When the reaction O-H* + Mo(C6H6)2 → O-Mo(C6H6)(C6H6·H)* at a full inhibitor layer of bis(dimethylamino)dimethylsilane (bound by SiMe2(NMe2)2 + H* → SiC4H12N* + C2H7N; 2.1 per nm²) on a-SiO₂ with an OH site density of 4.1 sites/nm² (simulation cell cross-section 1.45 nm²) is calculated with optB88-vdW//r2SCAN+rVV10 (remark: not checked against measurements; a structure isn't fully relaxed; one patch of a glass that a learned potential made; the slab has a lower form), the transition-state energy (relative to the separated reactants) is 1.38 eV, the shift of the transition-state energy by the inhibitor (inhibited less uninhibited surface, each at its best site) is 1.80 eV and the reaction energy (from the separated reactants to the adsorbed products) is 0.67 eV.
We ran rev-vdW-DF2//r2SCAN+rVV10 on the reaction Hf(NMe2)4 → C8H23HfN4* + H* (by C-H scission; Hf(NMe2)4 = tetrakis(dimethylamido)hafnium) at a full inhibitor layer of hexanethiol (bound by HexSH → C6H13S* + ½ H2; 5.7 per nm²) on bare Ru(0001) surface (simulation cell cross-section 1.57 nm²) (remark: not checked against measurements; from a constrained structure, not a true saddle) and found that its transition-state energy (relative to the separated reactants) is 7.44 eV, its activation barrier (from the adsorbed state) is 7.85 eV and its shift of the transition-state energy by the inhibitor (inhibited less uninhibited surface, each at its best site) is 10.27 eV.
We ran rev-vdW-DF2//r2SCAN+rVV10 on the reaction Hf(NMe2)4 → HfC8H24N4(H)* (in which the surface's O-H bond parts, with what it took from the surface in brackets; Hf(NMe2)4 = tetrakis(dimethylamido)hafnium) at a full inhibitor layer of chlorotrimethylsilane (bound by SiMe3Cl + H* → SiC3H9* + HCl; 2.5 per nm²), less one molecule per cell, on a-HfO₂ with an OH site density of 6.7 sites/nm² (simulation cell cross-section 1.19 nm²) (remark: not checked against measurements; one patch of a glass that a learned potential made) and found that its transition-state energy (relative to the separated reactants) is -0.65 eV, its activation barrier (from the adsorbed state) is 0.26 eV and its shift of the transition-state energy by the inhibitor (inhibited less uninhibited surface, each at its best site) is 1.22 eV.
We ran HSE06-D3(BJ)//r2SCAN+rVV10 on the reaction WOCl4 → WOCl3* + Cl* (with one of the surface's O pulled off it and onto the W in the product's settled form) on a-Al₂O₃ with an OH site density of 7.2 sites/nm² (simulation cell cross-section 1.11 nm²) (remark: r2SCAN+rVV10 missed its lab check on barriers; a higher saddle may lie on the way; one patch of a glass that a learned potential made; other bonds change too; the slab has a lower form) and found that its transition-state energy (relative to the separated reactants) is -1.35 eV.
When the reaction [C11H19O2]* + MoCl5 → Cl* + [C11H19O2]MoCl4 at a full inhibitor layer of 2,2,6,6-tetramethyl-3,5-heptanedione (enol) (bound by Hthd + NH2* → C11H19O2* + NH3; 1.7 per nm²) on amorphous Si3N4 with 4.3 NH2 and 4.3 NH per nm² (1.16 nm² cell) is calculated with HSE06-D3(BJ)//r2SCAN+rVV10 (remark: not checked against measurements; a structure isn't fully relaxed; from a constrained structure, not a true saddle; its edge-sharing tetrahedra may be unusually reactive; one patch of a glass that a learned potential made; the slab has a lower form), the transition-state energy (relative to the separated reactants) is 4.56 eV.
We ran rev-vdW-DF2//r2SCAN+rVV10 on the reaction MoF6 → MoF5* + F* at a full inhibitor layer of 3-hexyne (bound by hexyne → C6H9* + ½ H2; 3.4 per nm²), less one molecule per cell, on bare W(110) (1.48 nm² cell) (remark: not checked against measurements; an unconfirmed saddle) and found that its transition-state energy (relative to the separated reactants) is -2.45 eV, its activation barrier (from the adsorbed state) is 0.13 eV and its shift of the transition-state energy by the inhibitor (inhibited less uninhibited surface, each at its best site) is 0.16 eV.
When the reaction B-O + NH3 → B-NH2 + H-O of one molecule with one B-O bond in BSG dielectric containing four boron atoms per 15 silicon atoms (represented by Si₃₀B₈O₇₂) (B–O scission at a site chosen as representative, 1.36 Å bond, target B bound to 3 O, leaving-group O shared by 1 B and 1 Si with a bridging angle of 143°) is calculated with r2SCAN+rVV10 (remark: barely checked against measurements; the glass is a bond-switching model; probably about 0.2 eV too low, to judge by coupled cluster on molecules), the transition-state energy (relative to the free gas and the empty glass) is 0.72 eV and the activation barrier (from the molecule's lowest state beside the bond) is 1.56 eV.
When the reaction Mo(PhEt)2 → Mo(PhEt)* + PhEt* (Mo(PhEt)2 = bis(ethylbenzene)molybdenum) at a full inhibitor layer of bis(dimethylamino)dimethylsilane (bound by SiMe2(NMe2)2 → SiC6H17N2* + ½ H2; 2.0 per nm²) on bare Mo(110) (1.54 nm² cell) is calculated with rev-vdW-DF2//r2SCAN+rVV10 (remark: not checked against measurements; a higher saddle may lie on the way; a structure isn't fully relaxed; from a constrained structure, not a true saddle; the inhibitors move aside, over an unknown barrier), the transition-state energy (relative to the separated reactants) is 3.23 eV and the shift of the transition-state energy by the inhibitor (inhibited less uninhibited surface, each at its best site) is 6.13 eV.
When the reaction O-[C4H12NSi]* + Ru(EtCp)2 → O-Ru(EtCp)* + [C4H12NSi]EtCp (Ru(EtCp)2 = bis(ethylcyclopentadienyl)ruthenium) at a full inhibitor layer of bis(dimethylamino)dimethylsilane (bound by SiMe2(NMe2)2 + H* → SiC4H12N* + C2H7N; 3.1 per nm²) on amorphous Ta2O5 with 4.7 OH per nm² (1.27 nm² cell) is calculated with r2SCAN+rVV10 (remark: not checked against measurements; from a constrained structure, not a true saddle; one patch of a glass that a learned potential made; the slab has a lower form), the transition-state energy (relative to the separated reactants) is 5.22 eV and the activation barrier (from the adsorbed state) is 5.86 eV.
When the reaction [C6H6N]* + Hf(OtBu)4 → OtBu* + [C6H6N]Hf(OtBu)3 (Hf(OtBu)4 = tetrakis(tert-butoxo)hafnium) at a full inhibitor layer of aniline (bound by aniline → C6H6N* + ½ H2; 5.4 per nm²) on bare Cu(111) (1.48 nm² cell) is calculated with r2SCAN+rVV10 (remark: not checked against measurements; a surface atom is drawn up, over an unknown barrier; an inhibitor lifts off the surface, over an unknown barrier; an unconfirmed saddle), the transition-state energy (relative to the separated reactants) is 1.98 eV and the activation barrier (from the adsorbed state) is 2.70 eV.